Calculated properties

formula, space group, theory, result, experiment
tetragonal CaCe₂Os₃Si₃, P4/nmm, r²SCAN, total magnetic moment per atom 0.0 μB/atom, -
BaAu3, P63/mmc, PBE, total magnetic moment per atom 0.0 μB/atom, -
orthorhombic Cs₂Mg₃SiAs₄, C222, r²SCAN, calculated E_g 1.5 eV, -
orthorhombic antimony selenide iodide, Pnma, optB86b-vdW, mass per unit volume 5.37 g/cc, "density = 5.88 g/cm³ (298 K, X-ray)"
hexagonal Ba₃Ni₄O₁₂, P6̄m2, r²SCAN, ΔH_f -1.6 eV per atom, -
orthorhombic molybdenum(IV) chloride, Cmmm, r2SCAN+rVV10, maximum local moment m_max 1.36 μ_B; net magnetization 0.19 T; magnitude of the spin polarization at the Fermi level 100 %; energetic preference for ferromagnetism over the lowest-lying alternative ordering 5 meV per magnetic atom, -
orthorhombic CsInBr₂, Cmcm, r2SCAN+rVV10, volume per atom 36 Å^3/atom, -
orthorhombic NaCrO₄, Cmcm, HSE06, calculated direct gap E_g^dir 2.11 eV, -
Th2UO6, P-3m1, r²SCAN, mass per unit volume 10.29 g/cc; formation energy with respect to competing phases 9 meV/atom; energy of cohesion 7.83 eV per atom, -
hexagonal NaTlS₂, P6₃/mmc, DD-r2SCANH with spin-orbit coupling, lowest direct band-to-band transition energy minus band gap in DD-r2SCANH 0.14 eV, -
trigonal Hg₂P₂Se₆, P3̄1c, HSE06, calculated E_g 1.1 eV, -
Cu2CdGeS4, Cmc21, r²SCAN, ΔH_f -0.5 eV per atom, -